- intermetallic MnRuPt2Ni4 (Pmm2, orthorhombic): PBE enthalpy of formation -0.07 eV/atom
- intermetallic AuCuSn2 (P-3m1, trigonal): PET-OMat-S (machine-learned potential) enthalpy of formation -0.12 eV/atom
- ordered InSb0.5As0.5 (P4mm, tetragonal): PBE+D3(BJ) enthalpy of formation 0.02 eV/atom
- HfPtGe2 (hafnium platinum germanide) (Pmn21, orthorhombic): PBEsol (remark: doubtful: it includes the strain energy of another functional's geometry) enthalpy of formation -0.54 eV/atom